DFT results

tetragonal O₂Zr, Na substituting for Zr (NaZr) / DD-RSH-CAM / minimum Na–O interatomic distance in charge state +3 2.19 angstrom / Na off-site displacement, q = +3 0.31 angstrom / minimum Na–O interatomic distance in charge state +2 2.20 angstrom / Na off-site displacement, q = +2 0.38 angstrom / minimum Na–O interatomic distance in charge state -1 2.25 angstrom / Na off-site displacement, q = -1 0.09 angstrom
tetragonal HfO₂ (space group P4₂/nmc), interstitial Na (Naᵢ) / DD-RSH-CAM / minimum Na–O interatomic distance in charge state +1 2.17 angstrom
cubic Y2O3 (space group Ia-3), Na on Y's site, on the 8a site with 6 O neighbours at a mean 2.28 Å / DFT-r2SCAN (remark: this charge state isn't settled) / minimum Na–O interatomic distance in charge state +1 2.25 angstrom / Na off-site displacement, q = +1 0.39 angstrom / minimum Na–O interatomic distance in charge state -1 2.37 angstrom / Na off-site displacement, q = -1 0.11 angstrom
wurtzite BeO (space group P6₃mc), interstitial Na (Naᵢ) / DD-RSH-CAM (remark: this charge state isn't settled) / minimum Na–O interatomic distance in charge state -1 1.90 angstrom
monoclinic ordered Hf₀.₅Zr₀.₅O₂ (space group P2₁), interstitial Na (Naᵢ), chemically ordered alloy / DFT-r2SCAN / minimum Na–O interatomic distance in charge state 0 2.00 angstrom
monoclinic Ga₂O₃, interstitial Na (Naᵢ) / DFT-r2SCAN / minimum Na–O interatomic distance in charge state +1 1.97 angstrom